{"formula": "N vacancy in the near-interface region of Si3N4 on polar-face Al0.25Ga0.75N", "case": "3.9 Å into the Al0.25Ga0.75N from interface 1, the metal face, (0001), of Al0.25Ga0.75N against Si3N4, at a site bonded to 4 Ga", "xc": "HSE", "remark": "one site in one model; a metastable level; this method missed its lab check", "ET,vert(+3→+2) − EV(Al0.25Ga0.75N) [eV]": 1.68, "lattice relaxation energy following the vertical +3 → +2 transition [eV]": 0.99, "mass-weighted structural difference between the equilibrium geometries in charge states +3 and +2 [amu^½ Å]": 4.1}
{"formula": "CH2 adsorbed on Si-terminated PtSi(011) (axes b < a < c) precovered with 3.8 CH3 per nm²", "case": "1.58 nm² cell", "xc": "r2SCAN+rVV10//rev-vdW-DF2", "remark": "the same calculation in rev-vdW-DF2 missed its lab check on clean surfaces; an adsorbed state may be short-lived", "adsorption energy relative to that on the clean surface (positive = destabilized) [eV]": -0.06}
{"formula": "clean rutile TiO2(110)", "case": "ordered monolayer of the thiol C11H22S (R-SH → RS* + H*, R = undec-10-enyl, H* on a surface anion)", "xc": "r2SCAN+rVV10 on rev-vdW-DF2 geometries", "remark": "not checked against measurements; sensitive to the slab's thickness; a small difference, which magnifies errors; at one density or more, not every molecule is bonded to the surface; at one density or more, protons moved, so the layer isn't quite the equation's product", "incremental reaction energy per added molecule (3.49 → 5.23 nm⁻², negative if exothermic) [eV]": -0.9}
{"formula": "neutral complex [In(CH2N5)2(OH)(H2O)3] in water", "case": "distorted octahedral, singlet, ligand bound by 2 ring N; ligand, in any protonation state: 5-aminotetrazolate", "xc": "ωB97M-V/SMD//B3LYP-D4 with no outer waters", "HOMO energy [eV]": -8.794, "E_LUMO (possibly a diffuse state) [eV]": 0.415, "continuum solvation free energy ΔG_solv [kJ/mol]": -197.3, "molecular dipole moment [D]": 5.58}
{"formula": "diamond (C)", "case": "W_C, net spin 2 μB at charge 0 and 1 μB at charge -1", "xc": "HSE", "trap level Et − Ev (−/0) [eV]": 4.28, "trap depth Ec − Et (−/0) [eV]": 1.02}
{"formula": "BN", "sg": "F-43m", "case": "interstitial Si", "xc": "DD-RSH-CAM", "remark": "a lower state may be missing; the guest may have taken a host atom's site; this method missed its lab check", "trap level Et − Ev (2+/4+) [eV]": 2.03, "trap depth Ec − Et (2+/4+) [eV]": 4.52, "trap level Et − Ev (+/2+) [eV]": 3.03, "trap depth Ec − Et (+/2+) [eV]": 3.51, "trap level Et − Ev (0/+) [eV]": 3.65, "trap depth Ec − Et (0/+) [eV]": 2.89}
{"formula": "ligand redistribution WO2Cl2(g) + In(CH3)3(g) → WO2(CH3)Cl(g) + In(CH3)2Cl(g)", "xc": "ωB97M-V//ωB97X-D3(BJ)", "remark": "not checked against measurements; DFT didn't confirm the whole path; a lower saddle may exist; part of the path wasn't followed, so the barrier may be higher", "enthalpy of activation at 298 K measured from the separated reactants along the singlet path [kJ/mol]": -12.9}
{"formula": "Si0.5Ge0.5(100)-(2×1), with one H on each dimer atom", "case": "etch step (*Ge)2(*SiH)Ge• + HCl(g) → (*Ge)2(*SiH)GeCl + H(g) (the dangling bond taking Cl from HCl), 1.22 nm² cell", "xc": "RPBE//r2SCAN+rVV10", "remark": "r2SCAN+rVV10 missed its lab check on barriers; one random arrangement of the alloy; semilocal DFT tends to lower or remove radicals' barriers", "Ea (from the adsorbed state) [eV]": 1.07, "transition-state energy minus the sum of the isolated reactant energies [eV]": 1.15, "reverse activation energy relative to the adsorbed products [eV]": 0.06, "max(E_later − E_earlier) over all pairs of states on the reaction pathway, desorption included [eV]": 1.15}
{"formula": "monoclinic HfO2", "sg": "P2_1/c, no. 14", "case": "Mg_Hf-Va_O complex, on the O site with 3 Hf neighbours at a mean 2.08 Å, net spin 0 μB at charge +2 and 1 μB at charge +1", "xc": "HSE", "remark": "one charge is never the lowest (negative U)", "trap level Et − Ev (+/2+) [eV]": 1.23, "trap depth Ec − Et (+/2+) [eV]": 4.49}
{"formula": "bare Au(111)", "case": "ordered monolayer of the sulfonic acid C4H10O3S (R-SO3H → RSO3* + ½ H2, R = butyl), 3.43 molecules per nm², 1 per cell", "xc": "BEEF-vdW on rev-vdW-DF2 geometries", "remark": "not checked against measurements; without the herringbone reconstruction", "reaction energy per molecule relative to the uncoated surface and gas-phase molecules (negative = favorable) [eV]": 0.04, "Φ_bare [eV]": 5.35}
{"formula": "Ga7AlAs8", "sg": "F-43m, no. 216", "case": "W_Al, an ordered alloy", "xc": "r²SCAN", "nearest-neighbor W-As distance (charge state +1) [Å]": 2.46, "W off-site displacement, q = +1 [Å]": 0.03, "nearest-neighbor W-As distance (charge state -1) [Å]": 2.42, "W off-site displacement, q = -1 [Å]": 0.01}
{"formula": "ligand redistribution Co(CH2CHCH2)(CO)3(g) + AlI3(g) → CoI(CO)3(g) + Al(CH2CHCH2)I2(g)", "xc": "collision-limit rate theory on PBE0-D3(BJ)//ωB97X-D3(BJ)", "remark": "not checked against measurements; no saddle was found, and the real rate may be far lower; needs a change of spin, so may be far slower; another path, which needs no crossing of spins, may set the rate", "upper limit on log10 of the high-pressure limiting rate coefficient in cm³ molecule⁻¹ s⁻¹ for the triplet channel at 100 °C": -11.2, "upper limit on log10 of the high-pressure limiting rate coefficient in cm³ molecule⁻¹ s⁻¹ for the triplet channel at 200 °C": -10.3, "upper limit on log10 of the high-pressure limiting rate coefficient in cm³ molecule⁻¹ s⁻¹ for the triplet channel at 300 °C": -9.9, "upper limit on log10 of the high-pressure limiting rate coefficient in cm³ molecule⁻¹ s⁻¹ for the triplet channel at 400 °C": -9.7}